transition-state theory on r2SCAN+rVV10 predicts that a lone W adatom on the Pd-alloyed Cu(100) surface, with Pd in 25% of top-layer sites (remark: not checked against measurements; functionals disagree on its spin; the added element's arrangement is assumed) has a rate constant k_hop(25 °C) per path, easiest direction of 1.4 s⁻¹, a rate constant k_hop(100 °C) per path, easiest direction of 420 s⁻¹, a rate constant k_hop(250 °C) per path, easiest direction of 280000 s⁻¹ and a rate constant k_hop(400 °C) per path, easiest direction of 1e+07 s⁻¹.